In6Al in C2/m, (100) surface, 11.7 Å film by DFT-PBE (remark: doubtful) => density of states within about 0.2 eV of the Fermi level 0.502 states/eV per atom
GeMg₄Si(112̄0) surface in R3̄m, 9.0 Å film by MS2 (remark: doubtful: it includes the strain energy of another functional's geometry) => surface energy 0.84 J/m2
MoN(101̄0) surface in P6₃/mmc, 12.3 Å film by DFT-PBEsol => surface energy 2.32 J/m2
NbP(110) surface in I4₁md, 3.5 Å film by DFT-PBEsol => work function 4.35 eV